Computed values

[r2SCAN+rVV10] native oxide of Co metal (wurtzite CoO(0001) model, 5.7 bridging OH groups per nm²), reaction C5H7O2* + H2 → Hacac + H* at a full inhibitor layer of acetylacetone (enol) (bound by Hacac + OH* → C5H7O2* + H2O; 2.8 per nm²), 1.40 nm² supercell: length of the new H-Co bond in the product = 1.59 Å